First-principles data

Compound; Symmetry; Functional; Result; experimental value
tetragonal CaRhBeSi2; P4/nmm; PBE; theoretical energy band gap 0.00 eV; -
cubic rubidium cadmium trifluoride; Pm-3m; r2SCAN; high-frequency relative permittivity 2.31; -
orthorhombic trinickel boride; Pnma; r2SCAN; formation enthalpy -0.24 eV per atom; formation enthalpy = -88.9 kJ/mol (orthorhombic, 298 K)
PrPdIn5; P4/mmm; a learned potential, quasi-harmonic to first order, on a structure that the potential relaxed and DFT didn't; "MLIP-predicted CLTE at room temperature, averaged over the three axes 15.4 ppm/K; average linear CTE (300–1000 K, MLIP) 15.7 ppm/K; average Grüneisen parameter at room temperature from a machine-learning potential 1.94; thermal pressure coefficient at room temperature from a machine-learning potential 3.36 MPa/K; αa(300 K) from a machine-learned interatomic potential 14.4 ppm/K; coefficient of thermal expansion in the b direction at room temperature calculated with a machine learning interatomic potential 14.4 ppm/K"; -
monoclinic AsTeBr; C2/m; r²SCAN+rVV10; average electron effective mass 0.28 m_0; -
tetragonal gallium orthoarsenate; I-4; r2SCAN; "DOS effective mass of electrons mde 0.51 m_0; lightest principal electron mass 0.48 m_0; effective electron mass mn* in the direction of largest mass 0.53 m_0; vertical energy gap from the conduction band edge to the next band up 4.45 eV; valence-band DOS effective mass 14.58 m_0; hole effective mass in the lightest direction 7.22 m_0"; -
tetragonal Hg2SiSe4; I-4; r²SCAN+rVV10; cell volume per atom 25.8 Å^3/atom; -
orthorhombic K2AgSb; Cmcm; a calculation of effective masses (r²SCAN on HSE06's structure, without spin-orbit coupling); "hole effective mass in the lightest direction 1.66 m_0; hole effective mass in the heaviest direction 2.24 m_0; separation ΔE between the top valence band and the next lower band at the hole band edge 0.56 eV; minimum interband spacing to the next-higher band over near-edge electron states 0.19 eV; minimum splitting between the top two valence bands near the VBM 0.33 eV; direction-averaged effective mass of electrons or holes, whichever is heavier (r2SCAN) 1.86 m_0"; -